Calculated properties

Cd3ZnSeTe3 (Pmm2), Sb substituting for Cd (next to 1 Se and 3 Te), 1 in 12 by CAM-B3LYP (remark: doubtful) => computed widest gap near the Fermi level 3.183 eV